DFT results

DFT-PBEsol run on tungsten disulfide, nanosheet, biaxial strain ε∥ = +4% finished: energy relative to the unstrained cell = 48.12 meV/atom, mean in-plane stress, positive in tension = 6.385 N/m
rigid-ion Morse (force field) run on TiSi₂O₆ (C222), sheared by +4.5% between the [001] and [100] axes finished: energy relative to the unstrained cell = 1.718 meV/atom, shear stress = 0.943 GPa
SevenNet-l3i5 (machine-learned potential) run on ordered Sn₀.₅Ge₀.₅Se₀.₅Te₀.₅ (Amm2), -2.25% (001) biaxial strain, out-of-plane dimension fixed finished: energy relative to the unstrained cell = 11.92 meV/atom, mean in-plane stress, positive in tension = -3.155 GPa
DFT-PBEsol run on YScInN₃ (P3m1), -1.6% isotropic strain within the (112̄0) plane finished: energy relative to the unstrained cell = 8.518 meV/atom, mean in-plane stress, positive in tension = -6.535 GPa